Computed values

HSE06 hybrid DFT predicts that monoclinic K2PbHgI4 (C2/m) has a calculated least direct gap of 3.11 eV, a calculated band gap with spin-orbit coupling of 2.45 eV and a calculated least direct gap with spin-orbit coupling of 2.45 eV.
r2SCAN meta-GGA predicts that rhombohedral Cs2Li2PuO6 (R-3m) has a calculated least direct gap of 0.68 eV and a calculated band gap with spin-orbit coupling of 0.36 eV.
r²SCAN+rVV10 predicts that triclinic C18H18O2 (P-1) has a calculated least direct gap of 4.24 eV.
HSE06 hybrid DFT predicts that orthorhombic Rb3AuSn4 (Pmmn) has a calculated least direct gap of 1.22 eV, a calculated band gap with spin-orbit coupling of 0.95 eV and a calculated least direct gap with spin-orbit coupling of 1.12 eV.
HSE06 hybrid DFT gives trigonal Cs2Pu(PO4)2 (P-3m1) a calculated least direct gap of 3.30 eV.
HSE06 hybrid DFT gives monoclinic Hg3AsI3 (Pm) a calculated least direct gap of 1.06 eV, a calculated band gap with spin-orbit coupling of 0.95 eV and a calculated least direct gap with spin-orbit coupling of 0.95 eV.
HSE06 hybrid DFT predicts that monoclinic C8H6AgN3O2 (P21/c) has a calculated least direct gap of 3.64 eV and a calculated band gap with spin-orbit coupling of 3.62 eV.
HSE06 hybrid DFT predicts that monoclinic Ag2CdSiTeSe3 (Cm) has a calculated least direct gap of 1.26 eV, a calculated band gap with spin-orbit coupling of 1.19 eV and a calculated least direct gap with spin-orbit coupling of 1.19 eV.
HSE06 hybrid DFT predicts that monoclinic EuThSi2O7 (C2) has a calculated least direct gap of 2.42 eV and a calculated band gap with spin-orbit coupling of 2.15 eV.
HSE06 hybrid DFT gives monoclinic CoSbO2I (P21/m) a calculated least direct gap of 2.74 eV and a calculated band gap with spin-orbit coupling of 2.53 eV.
r²SCAN+rVV10 gives monoclinic TlRhF6 (C2/m) a calculated least direct gap of 1.16 eV and a calculated band gap with spin-orbit coupling of 1.15 eV.
HSE06 hybrid DFT predicts that Tl2BeSiTe4 (I-42m) has a calculated least direct gap of 0.81 eV, a calculated band gap with spin-orbit coupling of 0.53 eV and a calculated least direct gap with spin-orbit coupling of 0.62 eV.
HSE06 hybrid DFT gives tetragonal Cs3P7 (P41) a calculated least direct gap of 3.13 eV and a calculated band gap with spin-orbit coupling of 3.07 eV.
HSE06 hybrid DFT gives trigonal BaMoSbO6 (P312) a calculated least direct gap of 2.20 eV.
HSE06 hybrid DFT gives UVCl6 (C2/m) a calculated least direct gap of 2.33 eV.
In experiments on CdSe (hexagonal, P63mc), the band gap is 1.7 eV. In experiments on CdSe (hexagonal, point group 6mm), the band gap is 1.75 eV (single crystal, 298 K, direct). HSE06 hybrid DFT gives CdSe (P42/mnm) a calculated least direct gap of 1.69 eV, a calculated band gap with spin-orbit coupling of 1.55 eV and a calculated least direct gap with spin-orbit coupling of 1.55 eV.
HSE06 hybrid DFT predicts that rhombohedral Rb2CaHf3O8 (R3m) has a calculated least direct gap of 5.49 eV, a calculated band gap with spin-orbit coupling of 5.44 eV and a calculated least direct gap with spin-orbit coupling of 5.44 eV.
HSE06 hybrid DFT gives tetragonal Cs2SeCl4 (I4/mmm) a calculated least direct gap of 3.48 eV and a calculated band gap with spin-orbit coupling of 3.44 eV.
r²SCAN+rVV10 predicts that monoclinic ordered Rb1.5Na0.5NpTe3 (C2/m) has a calculated least direct gap of 0.96 eV and a calculated band gap with spin-orbit coupling of 0.76 eV.
HSE06 hybrid DFT gives monoclinic C12H8N4Nd2O14 (C2/c) (remark: 4f levels left out) a calculated least direct gap of 4.54 eV.
r²SCAN+rVV10 predicts that monoclinic C10H10Cl2Cr2N2O6 (P21/c) has a calculated least direct gap of 2.83 eV.
GW (G0W0@r²SCAN) gives pyrochlore-type indium disilicate a calculated least direct gap of 4.88 eV, a quasiparticle weight at valence top of 0.79, a quasiparticle weight at conduction bottom of 0.85, a calculated band gap with spin-orbit coupling of 4.35 eV and a calculated least direct gap with spin-orbit coupling of 4.87 eV.
HSE06 hybrid DFT predicts that monoclinic K2UGeTe4 (P2/m) has a calculated least direct gap of 1.55 eV.
HSE06 hybrid DFT predicts that tetragonal Ac2CoFeO6 (P4/mmm) has a calculated least direct gap of 2.94 eV and a calculated band gap with spin-orbit coupling of 2.78 eV.